{"formula": "alpha-Al2O3", "sg": "R-3c", "case": "P replacing O (PO), charge 0, spin 1/2, about C2 symmetry, nucleus: Al with 5 O at 1.79 to 2.14 Å and 1 P at 2.24 Å, 2.24 Å from the atom with the most spin, mean of 2 alike", "xc": "DD-PBE0 on HSE06 geometries", "²⁷Al CQ [MHz]": -12.1, "N↑ − N↓ in the atom's Voronoi cell [electrons]": 0.043}
{"formula": "wurtzite AlN", "case": "C replacing N (CN), charge +1, spin 1, about C1 symmetry, nucleus: Al with 3 N at 1.85 Å and 1 C at 2.15 Å, 2.15 Å from the atom with the most spin", "xc": "DD-PBE0 on HSE06 geometries", "²⁷Al CQ [MHz]": 18.4, "N↑ − N↓ in the atom's Voronoi cell [electrons]": 0.073}
{"formula": "α-quartz SiO2", "sg": "P3221", "case": "Al on Si's site next to F on O's site, charge -1, spin 1/2, about C1 symmetry, nucleus: Al with 3 O at 1.71 to 1.73 Å and 1 F at 1.76 Å, part of the defect, 2.97 Å from the atom with the most spin", "xc": "DD-PBE0 on HSE06 geometries", "remark": "this charge is never the stable one", "²⁷Al CQ [MHz]": 7.69, "N↑ − N↓ in the atom's Voronoi cell [electrons]": 0.043}